Computed values

compound  space group  method  shear modulus μ [GPa]  modulus of elasticity [GPa]
Lu2NiCrO6  P21/c  r2SCAN+U  89  232
SrMgMo2N4  P-3m1  r2SCAN  166  404
MnFeRu4Sn2  P4/mmm  r2SCAN  106  273
Mo2Mn2ZnAl2B2  Cmmm  r2SCAN  105  255
Ca2VMoN4  P63/mmc  r2SCAN  151  369
phosphorus oxynitride  P1  r2SCAN  27  71
Ti2MoFe6  P-62m  r2SCAN  92  232
Zn3Mn5O8  Pmc21  r2SCAN+U  30  84
Sc2ZrCu  Cmcm  r2SCAN  27  72
ScHfPt6  R-3m  r2SCAN  108  280
NdCuO3  Pnma  r2SCAN+U  56  146
MnPd  P4/mmm  r2SCAN  64  164
Fe3ScRh2O9  P63/mcm  r2SCAN+U  75  201
TiVO3  R3c  r2SCAN+U  83  217
Na2Mn2GeO5  Pnma  r2SCAN  20  54
KNa2CdBiO  Cmcm  r2SCAN+rVV10  11  29
Cd17Br32  R-3  r2SCAN+rVV10  7  19
W6Mn23  R-3m  r2SCAN  92  219
Cs2TlFeF6  Fm-3m  r2SCAN+U  16  41
LaCu2O4  C2/c  r2SCAN+U  52  141
Mn2TlAs2  I4/mmm  r2SCAN  19  49
L12 Mn3Ir  Pm-3m  r2SCAN  94  231
D019 WCo3  -  r2SCAN  133  340
TcMn6Os  P-6m2  PBEsol  144  377
L21 Ir2MnAl  -  r2SCAN  111  287
LiNd2OsO6  P21/c  r2SCAN  60  156
Bi2B9S9  P-3m1  r2SCAN+rVV10  27  66
ZrWC2  P4/mmm  r2SCAN  201  492
Nb11B2N5  Pmn21  PBEsol  141.6  362
MgFe2Ir4Al  I41/amd  r2SCAN  122  311
Sc2Fe9Ga4Si2  R-3m  r2SCAN  63  164
Ni2CoTe2  R-3m  r2SCAN  42  107